When tetragonal (P42/nmc) HfO2 with Ce on 6.25% of the cation sites (clamped to the polar phase's (111) plane at +2% biaxial strain, in its own lowest orientation, one quasi-random Hf30Ce2O64 cell) is calculated with r2SCAN+rVV10 (remark: the tetragonal cell is distorted, and is tetragonal only on average), the average dynamical charge of Ce, Born (transverse) is 5.38 e, the average dynamical charge of Hf, Born (transverse) is 5.21 e and the average dynamical charge of O, Born (transverse) is -2.61 e.
When polar orthorhombic (Pca2_1) ZrO2, Ce on 6.25% of cation sites, dopants filling adjacent cation planes in turn, planes normal to the polar phase's c axis (Zr30Ce2O64 cell at its equilibrium lattice parameters) is calculated with r2SCAN+rVV10, the average dynamical charge of Ce, Born (transverse) is 5.54 e, the average dynamical charge of Zr, Born (transverse) is 5.41 e and the average dynamical charge of O, Born (transverse) is -2.71 e.
When polar orthorhombic (Pca21) ZrO2 with Ce on 12.5% of the cation sites ((001) epitaxial film, -2% biaxial strain, alloy modeled by one Zr28Ce4O64 SQS) is calculated with r2SCAN+rVV10, the average dynamical charge of Ce, Born (transverse) is 5.59 e, the average dynamical charge of Zr, Born (transverse) is 5.44 e and the average dynamical charge of O, Born (transverse) is -2.73 e.